DFT results

hybrid DFT (HSE06) run on Ba5Se2S2Te (space group Immm) finished: calculated energy band gap = 2.6 eV